First-principles data

Calculations on the reaction Al(N(CH3)2)2(dmap)* → Al(N(CH3)2)2* + dmap* on Al/Ni-terminated NiAl(110) (dmap: 1-dimethylamino-2-propoxide) with rev-vdW-DF2 yield a Al-O distance in the transition state (breaking bond) of 3.08 Å, a magnitude of the transition state's imaginary frequency (rigid slab) of 125 cm-1, a net Bader charge on the adsorbate in the transition state of -0.53 e and a zero-point correction to the forward barrier of -0.02 eV.
With rev-vdW-DF2, we obtain for the reaction Al(acac)Cl* → AlCl* + acac* on Al-terminated θ-CuAl2(001) (acac: acetylacetonate) (remark: DFT didn't follow the whole path) a Al-O distance in the transition state (breaking bond) of 1.86 Å, a magnitude of the transition state's imaginary frequency (rigid slab) of 30 cm-1, a net Bader charge on the adsorbate in the transition state of -2.38 e and a zero-point correction to the forward barrier of -0.03 eV.
Calculations on the cleavage of the acetylacetonate ligand from adsorbed Al(C2H5)(acac) on Al/Rh-terminated RhAl(110) (both fragments remaining adsorbed) (acac: acetylacetonate) with rev-vdW-DF2 (remark: the surface itself rearranges; DFT didn't follow the whole path) yield a Al-O distance in the transition state (breaking bond) of 2.45 Å, a magnitude of the transition state's imaginary frequency (rigid slab) of 12 cm-1, a net Bader charge on the adsorbate in the transition state of -0.76 e and a zero-point correction to the forward barrier of -0.03 eV.
With rev-vdW-DF2, we obtain for ligand dissociation AlH2(acac)* → acac* + AlH2* on the (110) facet of Mo (acac: acetylacetonate) (remark: DFT didn't follow the whole path) a Al-O distance in the transition state (breaking bond) of 2.98 Å, a magnitude of the transition state's imaginary frequency (rigid slab) of 69 cm-1, a net Bader charge on the adsorbate in the transition state of -1.50 e and a zero-point correction to the forward barrier of -0.02 eV.